DFT results

formula  symmetry  theory  remark  result
cesium barium indium fluoride (CsBaInF6)  Imma  DFT (r2SCAN)  -  zz component of the Cs electric-field-gradient tensor in its principal axis system 5.98 ×10²¹ V/m²; EFG asymmetry parameter η at the Cs site 0.32; absolute value of eQV_zz/h at the cesium nucleus 0.496 MHz; highest NQR transition frequency for Cs 0.105 MHz; zz component of the Ba electric-field-gradient tensor in its principal axis system 12.1 ×10²¹ V/m²; EFG asymmetry parameter η at the Ba site 0.73
francium calcium chloride (Fr4Ca3Cl10)  I4/mmm  r2SCAN+rVV10  -  cell volume per atom 33.1 Å³ per atom
HfWMn2 intermetallic  P4/mmm  DFT (r2SCAN)  -  σ_abs/V for a small spherical nanoparticle in water at λ = 400–700 nm 7.0 μm²/μm³; σ_abs/V for a small spherical nanoparticle in water at λ = 700–1350 nm 2.1 μm²/μm³
AgSrTeF  P4/nmm  DFT (r2SCAN)  -  CBM effective mass 0.28 m0
manganese nickel germanide (MnNi5Ge)  P4/mmm  DFT (r2SCAN)  -  magnetic moment on the manganese atom 3.58 μB; magnetic moment on the germanium atom -0.05 μB
Ca2LaAg3 intermetallic  P4/mmm  DFT (r2SCAN)  -  cell volume per atom 25.9 Å³ per atom
CsTl2AgTe2  Pmc21  r2SCAN+rVV10  -  cell volume per atom 36.1 Å³ per atom
ZrNi4Zn  F-43m  DFT (r2SCAN)  -  cell volume per atom 12.6 Å³ per atom
WRh3Ga2 intermetallic  P4/mmm  DFT (r2SCAN)  -  σ_abs/V for a small spherical nanoparticle in water at λ = 400–700 nm 12 μm²/μm³; σ_abs/V for a small spherical nanoparticle in water at λ = 700–1350 nm 4.0 μm²/μm³
magnesium cobalt oxide (MgCo4O8)  R3m  r2SCAN+U  -  maximum integrated spin magnetization within an atomic sphere 2.45 μB
copper indium gallium selenide (Cu2InGaSe4)  I-42m  DFT (r2SCAN)  -  bulk-to-shear modulus ratio 2.42; longitudinal sound velocity 4.26 km/s; transverse sound velocity 2.20 km/s; v_m 2.46 km/s; Debye temperature (Θ_D) 257 K; minimum lattice thermal conductivity 0.59 W m⁻¹ K⁻¹
lithium cobalt arsenide (LiCoAs)  P4/nmm  DFT (r2SCAN)  With all its spins parallel, the crystal lies 9.1 meV per spin above this order in r2SCAN, which is far less than in the model. So its spins don't follow the model, and none of these values can be relied on  Curie–Weiss θ -161 K
Ca2GeP2  P2_1/c  r2SCAN shifted to the HSE06 gap  -  n_∞ 3.33; optical dielectric constant 11.1; optical constant n at 589 nm 3.72; static electronic birefringence 0.185; double refraction for 589 nm light 1.666; threshold energy for direct absorption of 1 per micrometer 1.24 eV
ordered Sn0.75Ge0.25  P-4m2  DFT (r2SCAN)  metallic, and in good metals electrons carry most of the heat  κ_e at room temperature (Wiedemann–Franz, PBEsol+SOC) 32 W m⁻¹ K⁻¹; bulk-to-shear modulus ratio 1.63; longitudinal sound velocity 3.95 km/s; transverse sound velocity 2.29 km/s; v_m 2.55 km/s; Debye temperature (Θ_D) 239 K; minimum lattice thermal conductivity 0.47 W m⁻¹ K⁻¹
gadolinium titanium oxide (Gd7Ti8O26)  P1  r2SCAN+U  -  stiffness coefficient c44 60.7 GPa; stiffness coefficient c55 72.1 GPa; stiffness coefficient c66 69.9 GPa; stiffness coefficient c14 1.4 GPa; stiffness coefficient c15 2.1 GPa; stiffness coefficient c16 -11.5 GPa
V3MnPd12 intermetallic  P4/mmm  DFT (r2SCAN)  -  mean Bader effective charge Q_B of V 1.29 e; mean Bader effective charge Q_B of Mn 0.95 e; mean Bader effective charge Q_B of Pd -0.40 e